Simulation summary

At the r2SCAN+SOC level, Rb substituting for Ba in BaAuGe in P63/mmc (25% Rb) shows an average DOS within approximately ±0.4 eV of the Fermi level of 0.679 states/eV per atom. At the MS-PBEl level, HfCoSi in Pnma shows an average DOS within approximately ±0.4 eV of the Fermi level of 0.649 states/eV per atom. At the r2SCAN level, HfCrSi in Pnma shows an average DOS within approximately ±0.4 eV of the Fermi level of 0.556 states/eV per atom. At the TM level, a neutral missing Al atom (8-fold site) in NbNi₂Al₃ in P4/mmm (supercell size: 24 atoms) shows an average DOS within approximately ±0.4 eV of the Fermi level of 0.520 states/eV per atom. According to optPBE-vdW, a neutral missing Ir atom in LaIrCu in C2/m (supercell size: 36 atoms) has an average DOS within approximately ±0.4 eV of the Fermi level of 0.577 states/eV per atom. According to r2SCAN, a neutral missing Al atom (site 1 of 3) in MoRu₄Al₃ in P4/mmm (supercell size: 32 atoms) has an average DOS within approximately ±0.4 eV of the Fermi level of 0.530 states/eV per atom. According to HSE03, BaMgPt₂Zn in I4̄m2 has an average DOS within approximately ±0.4 eV of the Fermi level of 0.302 states/eV per atom. At the r2SCAN+rVV10 level, a Li dopant on a Cu site in Ti₂FePt₂CuAl₂ in P4̄m2 (site fraction 1/4) shows an average DOS within approximately ±0.4 eV of the Fermi level of 0.454 states/eV per atom, a spin polarization ratio near the Fermi energy of 8.51 %, a total magnetic moment per cell of 7.024 μB and a maximum site-projected spin moment of 2.122 μB.